Computed values

formula; space group; system; method; remark; result
Heusler AlRu2Ti; -; -; DFT-PBEsol; -; volume 13.7 Å³/atom
RhTi(11-20) surface; R-3m, no. 166; 5.9 Å film; AM05; -; surface energy 2.09 J/m2
GeSiO4(001) surface; P21, no. 4; 21.4 Å film; PBE+D3; doubtful: it includes the strain energy of another functional's geometry; surface energy 1.46 J/m2
RuVO4; Cmmm; (010) surface, 9.9 Å film; DFT (LDA); -; work function 6.43 eV